DFT results

[PBE0-D3(BJ)//ωB97X-D3(BJ)] the gas-phase dissociative ionization e⁻ + GaCl3(PMe3) → GaCl2(PMe3)⁺ + Cl + 2 e⁻ (remark: not checked against measurements): minimum energy thermochemically required for the reaction at 0 K = 10.39 eV
[ωB97M-V//ωB97X-D3(BJ)] process GaHFCl(g) + e⁻ → GaHF(g) + Cl⁺(g) + 2e⁻ (remark: not checked against measurements): minimum energy thermochemically required for the reaction at 0 K = 17.31 eV
[r2SCAN-D4//ωB97X-D3(BJ)] gas-phase negative ion formation via e⁻ + SbBr₂ → SbBr + Br⁻ (remark: not checked against measurements): minimum energy thermochemically required for the reaction at 0 K = -0.58 eV
[CCSD(T)//ωB97X-D3(BJ)] the gas-phase dissociative electron attachment e⁻ + Si(vinyl)F2 → Si(vinyl)F + F⁻ (remark: not checked against measurements): minimum energy thermochemically required for the reaction at 0 K = 1.68 eV
[B2GP-PLYP-D3(BJ)//ωB97X-D3(BJ)] gas-phase dissociative electron attachment e⁻ + InMe2Br → InMe2⁻ + Br (remark: not checked against measurements): minimum energy thermochemically required for the reaction at 0 K = 2.58 eV
[B2GP-PLYP-D3(BJ)//ωB97X-D3(BJ)] the gas-phase dissociative ionization e⁻ + B(PH3) → B⁺ + PH3 + 2 e⁻ (remark: not checked against measurements; a ground state's spin is unsure): minimum energy thermochemically required for the reaction at 0 K = 8.86 eV
[B2GP-PLYP-D3(BJ)//ωB97X-D3(BJ)] process RuF₂(CO)₄(g) + e⁻ → RuF(CO)₄(g) + F⁺(g) + 2e⁻ (remark: not checked against measurements): minimum energy thermochemically required for the reaction at 0 K = 21.17 eV
[PBE0-D3(BJ)//ωB97X-D3(BJ)] gas-phase dissociative ionization e⁻ + GaMe(SMe) → GaMe⁺ + SMe + 2 e⁻ (remark: not checked against measurements): minimum energy thermochemically required for the reaction at 0 K = 9.61 eV
[B2GP-PLYP-D3(BJ)//ωB97X-D3(BJ)] gas-phase O⁺ formation via e⁻ + RuO → Ru + O⁺ + 2e⁻ (remark: not checked against measurements; an atom's spin-orbit lowering may be too small): minimum energy thermochemically required for the reaction at 0 K = 18.60 eV
[B2GP-PLYP-D3(BJ)//ωB97X-D3(BJ)] gas-phase ion-pair formation e⁻ + SiHEt2 → SiHEt⁻ + C2H5⁺ + e⁻ (remark: not checked against measurements): minimum energy thermochemically required for the reaction at 0 K = 9.91 eV
[CCSD(T)//ωB97X-D3(BJ)] the gas-phase dissociative ionization e⁻ + SnHF2 → SnF2⁺ + H + 2 e⁻ (remark: not checked against measurements): minimum energy thermochemically required for the reaction at 0 K = 11.93 eV
[B2GP-PLYP-D3(BJ)//ωB97X-D3(BJ)] gas-phase ion-pair formation e⁻ + iPr → CH3CH⁺ (rearranged) + CH3⁻ + e⁻, parent molecule: isopropyl radical (remark: not checked against measurements): minimum energy thermochemically required for the reaction at 0 K = 11.44 eV
[PBE0-D3(BJ)//ωB97X-D3(BJ)] the gas-phase dissociative ionization e⁻ + CH3CHF2 → CHF2CH2⁺ (rearranged) + H + 2 e⁻, parent molecule: 1,1-difluoroethane: minimum energy thermochemically required for the reaction at 0 K = 11.84 eV
[ωB97M-V//ωB97X-D3(BJ)] gas-phase negative ion formation via e⁻ + CF₃Cl → CF₃ + Cl⁻ (remark: not checked against measurements): minimum energy thermochemically required for the reaction at 0 K = 0.19 eV
[B2GP-PLYP-D3(BJ)//ωB97X-D3(BJ)] gas-phase dissociative ionization e⁻ + MoMeF2 → MoF2⁺ + CH3 + 2 e⁻ (remark: not checked against measurements): minimum energy thermochemically required for the reaction at 0 K = 11.36 eV
[r2SCAN-D4//ωB97X-D3(BJ)] polar dissociation of an isolated AsO₂F molecule to AsO₂⁺ and F⁻ by electron impact (remark: not checked against measurements): minimum energy thermochemically required for the reaction at 0 K = 11.31 eV